Task: estimate the MS-PBEl result for a neutral native platinum interstitial in Sn4PtIr3La2 [P-4m2] (30 atoms/cell).
Answer: density of electronic states g(E) within roughly 0.4 eV on either side of the Fermi level 0.604 states/eV per atom